DFT results

compound  space group  method  r²SCAN band gap including spin–orbit coupling [eV]
SrWON2  Pca21  r2SCAN with spin-orbit coupling  1.19
Ge3As2Te6  Cm  r2SCAN with spin-orbit coupling  0.20